Calculated properties

HSE06 run on Sc6P2S3O [P-1], neutral Sc vacancy (next to 3 P and 3 S), 36 atoms/cell finished: N(E) within ~0.4 eV of E_F = 0.293 states/eV per atom